Computed values

- Ba2Pd2Pb in Immm, no. 71: r²SCAN cell volume per atom 28.8 Å³ per atom